Calculated properties

crystal  case  method  remark  result
clean α-Al2O3(0001) surface  band of the Si-O stretch of O bonded to three Al and Si (mixed with the symmetric Al-O stretch of O bonded to three Al and Si; one mode per cell) at the reacting site after the step SiMe3(NMe2) → SiMe3* + NMe2*, 1.4 nm² cell  rev-vdW-DF2  other bonds also changed, which the equation doesn't show; the product may have lower forms  average length of the stretching bonds 1.790 Å
amorphous SiO2 surface model (OH coverage = 4.1 nm⁻²)  band of the Si-O stretch of OH bonded to Si (mixed with the motion of the slab's own bonds; the 2nd highest in wavenumber of 3 such; 3 modes per cell) at the reacting site after the step O-H* + O-Ru(C5H5)* → (O)2Ru* + CpH (earlier: RuCp2 binds at O-H and loses Cp as CpH), 1.5 nm² cell  r2SCAN+rVV10  one small patch, and a learned potential made the glass; the product may have lower forms  average length of the stretching bonds 1.623 Å; axial component of the bond's Cartesian interatomic force constant 27.7 eV/Å²; proportion of the band due to the named motion 68 %
β-Si3N4(0001) covered with NH2 (6.0 nm⁻²) and NH (6.0 nm⁻²)  band of the Si-N stretch of NH2 bonded to Si (mixed with the motion of the slab's own bonds; 5 modes per cell) at the reacting site before the step Ru(dmbd)(CO)3 → Ru(dmbd)(CO)2* + CO (dmbd = 2,3-dimethylbutadiene), 1.5 nm² cell  rev-vdW-DF2  -  average length of the stretching bonds 1.741 Å
adsorbate-free Mo(110)  band of the C-C stretch of C bonded to three C and Ru (mixed with the antisymmetric deformation of CH3 bonded to C; one mode per cell) at the reacting site after the step Ru(dmbd)(CO)3 → Ru(dmbd)(CO)2* + CO* (dmbd = 2,3-dimethylbutadiene), 1.1 nm² cell  rev-vdW-DF2  the product may have lower forms  average length of the stretching bonds 1.440 Å
bare Rh(111)  band of the symmetric Mo-Cl stretch of Cl bonded to Mo and Rh (mixed with the Rh-Cl stretch of Cl bonded to Mo and Rh; one mode per cell) at the reacting site after the step MoCl5 → MoCl4* + Cl*, 1.0 nm² cell  PBEsol  the product may have lower forms  average length of the stretching bonds 2.359 Å
amorphous InGaZnO4 surface model (OH coverage = 6.9 nm⁻²)  band of the Si-H stretch of SiH2 bonded to two O (2 modes per cell) at the reacting site after the step O-SiH2(NHtBu)* + H2O → O-SiH2(OH)* + tBuNH2 (earlier: SiH2(NHtBu)2 binds at O-H and loses NHtBu as tBuNH2), 1.2 nm² cell  r2SCAN+rVV10  one small patch, and a learned potential made the glass; the product may have lower forms  average length of the stretching bonds 1.481 Å; axial component of the bond's Cartesian interatomic force constant 16.6 eV/Å²
adsorbate-free Co(0001)  band of the Mo-Cl stretch of Cl bonded to Co and Mo (mixed with the symmetric Co-O stretch of O bonded to two Co and Mo; 2 modes per cell) at the reacting site after the step MoO2Cl2 → MoOCl2* + O*, 0.8 nm² cell  r2SCAN+rVV10  the product may have lower forms  average length of the stretching bonds 2.348 Å; axial component of the bond's Cartesian interatomic force constant 8.4 eV/Å²; proportion of the band due to the named motion 44 %
clean 2×1-reconstructed Si(001) surface  band of the Si-H stretch of SiH bonded to Ge and two Si (one mode per cell) at the reacting site after the step Ge2H6(g) → Ge2H5* + H* (at the two atoms of one dimer (bare Si and bare Ge)), 2.4 nm² cell  rev-vdW-DF2  the product may have lower forms  average length of the stretching bonds 1.506 Å